- intermetallic Co3Ir in Pmmn: DFT-r2SCAN mean Bader basin volume V_Bader of Co 10.1 Å3, mean Bader basin volume V_Bader of Ir 16.8 Å3